* gaseous (CH3)3CNH2: PBE0-D3(BJ) total dipole moment 1.19 D, orbital energy of the HOMO, ε_HOMO -6.87 eV, computed HOMO-LUMO gap 6.62 eV, zero-point vibrational energy (ZPVE) 390.1 kJ mol⁻¹, standard molar entropy S°_m(298 K) 324 J/(mol K)
* ZrO₂:Tm (Pca2₁, 12.5% cation-site substitution, 3.12% of O sites vacant for charge balance), zero stress, one Zr₂₈Tm₄O₆₂ special quasirandom structure (SQS): r2SCAN+rVV10 effective coordination number of Tm 6.7, mean bond distance of Tm to its bonded neighbours 2.262 Å, effective coordination number of Zr 6.5, mean bond distance of Zr to its bonded neighbours 2.139 Å, effective coordination number of O 3.4, mean bond distance of O to its bonded neighbours 2.151 Å
* 4H-SiC, B dopant on a C site next to an interstitial O atom, 4H polytype, charge +1, on the C site with 4 Si at 1.89 Å, atom: B with 1 O at 1.38 Å and 2 Si at 1.89 Å, part of the defect: DFT (r2SCAN) ground-state Bader charge of B -0.50 e
* V_O in TiN(001)/a-ZrO₂/TiN(001) with 5.2×10¹⁴ cm⁻² extra O, in the a-ZrO₂ dielectric, 4.1 Å from the terminating plane of the electrode at interface 1, first shell of 3 Zr, density per area 8.6×10¹³ cm⁻²: LAK (remark: one site in one model; only metastable here) Bader electrons gained by the electrode from the defect 0.71
* Ni(CH₂CHCH) adsorbed on the (111) facet of NiSi₂ with Si as the terminating layer: r2SCAN+rVV10//rev-vdW-DF2 (remark: the same calculation in rev-vdW-DF2 missed its lab check) E_form (ref. Ni(s), CH₄(g), H₂(g)) 3.08 eV
* MoO₂(NH₂)* dissociation to MoO(NH₂)* and O* on the Mo/N termination of β-Mo₂N(001): optB88-vdW//rev-vdW-DF2 (remark: the same calculation in rev-vdW-DF2 missed its lab check) transition-state energy relative to the adsorbed reactant 0.99 eV
* a-InGaZnO₄ model prepared by cooling at 3 K/ps, In atom (neighbours O at 2.09, 2.14, 2.15, 2.18 and 2.31 Å; nearest metal Ga at 3.06 Å; 2.05 Å from the defect) at an O vacancy (charge +1; the missing O was bonded to 2 In and 1 Zn; nearest metals In at 2.0 Å, In at 2.1 Å, Zn at 2.1 Å, Ga at 2.9 Å and Zn at 3.4 Å): LAK on r2SCAN geometries (remark: a learned potential made the glass; this form is never the stable one in HSE06) s-like net spin within the atom's PAW radius 0.030 electrons, p contribution to the atom's net spin in its projector augmented-wave (PAW) sphere 0.023 electrons, n_d↑ − n_d↓ in the atom's PAW sphere 0.008 electrons
* ZnTe (F4̄3m), slip by 1/6[112̄] on the (111) plane, slip between the closely spaced atomic planes (glide set): DFT (r2SCAN) (remark: not checked against measurements) unstable stacking-fault energy, relaxed only along the normal 616 mJ/m², normalized displacement at the GSFE curve maximum, with atoms relaxed only normal to the fault plane 0.5, peak restoring shear stress from the GSFE curve, normal-only relaxation 8.38 GPa, generalised stacking fault energy at complete slip, with relaxation restricted to the normal direction 24.6 mJ/m²
* hydroxylated β-Ga₂O₃(010) surface (initially 5.8 terminal OH nm⁻² and 5.8 bridging OH nm⁻²) at an adsorbed HCl coverage of 4.4 nm⁻², 1.37 nm² surface cell: r2SCAN+rVV10 total number of ruptured back bonds in the cell 0.0
* surface-fluorinated monoclinic HfO₂(1̄11) (F areal density 18.3 nm⁻²), one impact of a neutral 25 eV Ar atom, incident along the normal, aimed at a point 0.1 Å from the middle of the widest gap between the top atoms, on a line that passes 1.73 Å from F 1.0 Å above the top and 1.85 Å from F 0.3 Å above the top, slab at 0 K, depths below the host's highest atom, negative above it: r2SCAN molecular dynamics (remark: one trajectory, not a mean) ΔE_pot at 132.7 fs 9.41 eV, ΔE_pot at 174.6 fs 7.56 eV
* gas-phase dissociative ionization e⁻ + SnH3(tBu) → SnH3 + tBu⁺ + 2 e⁻: ωB97M-V//ωB97X-D3(BJ) (remark: not checked against measurements) thermodynamic threshold energy at 0 K 9.10 eV
* formation of SiF₃(NH₂) and Si(OH)₄ from NH₃ and Si(OH)₃(OSiF₃) in aqueous solution, pure water as a continuum only, non-dissociated solutes at 1 mol/L: LC-ωPBE-D3(BJ)/SMD//B3LYP-D4 (remark: checked against only a few measurements) ΔG of reaction (25 °C) 28.1 kJ mol⁻¹